Computed values

Q: What does DFT (r2SCAN) give for Sr2Sn (space group Pnma, #62)?
A: The crystal density is 4.25 g/cm^3, the energy relative to competing phases is -65 meV per atom and the atomization energy per atom is 3.04 eV per atom.
In the lab, it shows a density of 4.29 g/cm³ (NiSiTi type, X-ray diffraction).

Q: What does DFT (r2SCAN) give for SmCd2Ga2 (space group Imma)?
A: The crystal density is 8.05 g/cm^3, the energy relative to competing phases is 57 meV per atom and the DOS at the Fermi level is 0.34 per eV per atom.

Q: What does DFT (r2SCAN) give for Co12Pt3In (space group Im-3m, #229)?
A: The crystal density is 11.82 g/cm^3, the atomization energy per atom is 4.76 eV per atom and the DOS at the Fermi level is 0.791 per eV per atom.

Task: estimate the r2SCAN+D3 result for magnesium hydroxybromide (space group P63mc, #186).
Answer: crystal density 3.63 g/cm^3 and energy relative to competing phases 32 meV per atom

Task: estimate the DFT (PBE) result for LiNiVF6 (space group P42nm, #102).
Answer: crystal density 3.78 g/cm^3 and atomization energy per atom 4.59 eV per atom

Q: What does r2SCAN+rVV10 give for Cr2OF5 (space group Fdd2)?
A: The crystal density is 3.55 g/cm^3, the energy relative to competing phases is 125 meV per atom and the atomization energy per atom is 4.62 eV per atom.

Task: estimate the r2SCAN+rVV10 result for Tl3SbS3 (space group R3m, #160).
Answer: crystal density 7.13 g/cm^3, energy relative to competing phases -8 meV per atom and atomization energy per atom 3.15 eV per atom

Q: What does r2SCAN+rVV10 give for AgZr3Se6 (space group P-31m, #162)?
A: The crystal density is 5.86 g/cm^3, the energy relative to competing phases is 42 meV per atom, the atomization energy per atom is 5.10 eV per atom and the DOS at the Fermi level is 0.34 per eV per atom.

Q: What does r2SCAN+U give for LiFeO2 (space group Immm)?
A: The crystal density is 2.94 g/cm^3 and the energy relative to competing phases is 306 meV per atom.
As measured, LiFeO2 (cubic, Fm-3m) has a density of 4.368 g/cm³ (single crystal).

Task: estimate the DFT (PBE) result for NaLiCrO4 (space group I-4, #82).
Answer: crystal density 2.30 g/cm^3, energy relative to competing phases 20 meV per atom and atomization energy per atom 4.76 eV per atom

Task: estimate the r2SCAN+U result for iron fluorosulfate (space group C2/c, #15).
Answer: crystal density 3.30 g/cm^3

Task: estimate the DFT (r2SCAN) result for CoNiGe (space group P63/mmc, #194).
Answer: crystal density 9.06 g/cm^3, energy relative to competing phases 43 meV per atom, atomization energy per atom 4.55 eV per atom and DOS at the Fermi level 0.24 per eV per atom

Task: estimate the DFT (r2SCAN) result for GdPd3S4 (space group Pm-3n, #223).
Answer: crystal density 6.72 g/cm^3, energy relative to competing phases -18 meV per atom, atomization energy per atom 4.57 eV per atom and DOS at the Fermi level 0.40 per eV per atom

Task: estimate the DFT (r2SCAN) result for Tb6OsIr (space group P21/m).
Answer: crystal density 10.35 g/cm^3, energy relative to competing phases -1 meV per atom and DOS at the Fermi level 0.88 per eV per atom

Task: estimate the DFT (r2SCAN) result for Ti2W3Ru3 (space group P4/mmm, #123).
Answer: crystal density 13.20 g/cm^3, energy relative to competing phases 109 meV per atom, atomization energy per atom 6.84 eV per atom and DOS at the Fermi level 0.64 per eV per atom

Q: What does DFT (r2SCAN) give for LaNb8N (space group P4/nmm, #129)?
A: The crystal density is 7.83 g/cm^3, the energy relative to competing phases is 65 meV per atom, the atomization energy per atom is 6.27 eV per atom and the DOS at the Fermi level is 1.19 per eV per atom.